GGA-PBEsol gives the Ni(Ir) defect in PdIrLa₂ (space group No. 225) (1 in 8) an energy of substitution of 0.78 eV.
r²SCAN predicts that La4BiTe7 (space group P-4m2) (remark: doubtful) has an electronic density of states near the Fermi level (within about 0.4 eV) of 0.182 states/eV per atom.
r²SCAN gives PdIr₂₀Hf₁₄Sc₁₄ (space group No. 146) a lattice parameter a of 12.02 Å and a lattice parameter c of 22.40 Å.
r2SCAN-L gives a sheet of Mo₃TaSe₈ (space group No. 6) (1 layer) a work function of 5.33 eV.
HSE12 predicts that a sheet of ScSiSe₃ (space group No. 148) (1 layer) has an electron effective mass m* of 0.47 mₑ.
r2SCAN+D4 gives the V(I)⁰ defect (next to 1 I and 3 Sr) in SrI₄ (space group No. 2) (30-atom cell) a calculated width of the largest electronic gap close to E_F of 0.934 eV and a calculated gap between the highest occupied and lowest unoccupied levels of 0.934 eV.
vdW-DF-cx predicts that Sb substituting for Mo in TiMoS2Te2 (space group P-6m2) (1 in 4) has an electronic density of states near the Fermi level (within about 0.4 eV) of 0.543 states/eV per atom.
HSE06+D3(BJ) predicts that the Ge(Ga) defect (site 2 of 2) in ordered In₀.₅Ga₀.₅Se (space group No. 25) (1 in 8) (remark: doubtful: it includes the strain energy of another functional's geometry) has an energy of substitution of 1.82 eV.